formula & space group & theory & remark & result \\
\hline
monoclinic In₂CrZr₂Se₆ & C2/m & r2SCAN+rVV10 & - & n(In 5s) per atom summed over filled states 1.8; occupied In 5s band centre relative to the VBM -4.02 eV; n(In 5p) per atom summed over filled states 1.0; n(Cr 3d) per atom summed over filled states 4.8; occupied Cr 3d band centre relative to the VBM -2.41 eV; n(Zr 4d) per atom summed over filled states 2.7 \\
ZnSnF6 & R-3 & hybrid DFT (HSE06) & - & theoretical min. direct gap 6.36 eV; theoretical energy gap including spin-orbit interaction 6.36 eV; theoretical minimum vertical band gap in the presence of SOC 6.36 eV \\
orthorhombic SrCoSn₂ & Cmcm & DFT (r2SCAN) & metallic, and in good metals electrons carry most of the heat & bulk modulus divided by modulus of rigidity 1.55; v_l 3.81 km s⁻¹; transverse elastic wave velocity v_t 2.24 km s⁻¹; average acoustic velocity 2.49 km s⁻¹; Debye characteristic temperature 258 K; minimal lattice thermal conductivity (k_min) 0.56 W/(m·K) \\
cubic AgAuBi & F4̄3m & DFT (r2SCAN) & - & L* 77; a* -6; CIE b* -12; C* 13 \\
Li4Al3Ge3O12I & P-43n & DFT (r2SCAN) & - & Al NQCC (absolute value) 0.629 MHz; highest ν_NQR(Al) 0.189 MHz; germanium electric field gradient (V_zz) 1.05 ×10²¹ V/m²; electric field gradient asymmetry η at the germanium nucleus 0.00; Ge NQCC (absolute value) 4.97 MHz; highest ν_NQR(Ge) 0.829 MHz \\
La4PtTeSe2 & P2/m & r2SCAN+rVV10 & - & Re ε_r at 633 nm wavelength 0.67; imaginary dielectric function ε_2(633 nm) 4.0 \\
monoclinic AgPSe₃ & C2/m & r2SCAN + SOC & - & spin splitting of the valence band 0.00 meV; VB spin-splitting coefficient α 0.00 eV Å; conduction band spin-splitting energy 0.00 meV; conduction-band spin-splitting coefficient α 0.00 eV Å \\
monoclinic Tl₂UCl₆ & P2₁/c & r2SCAN+U & - & formation energy per atom -1.7 eV/atom \\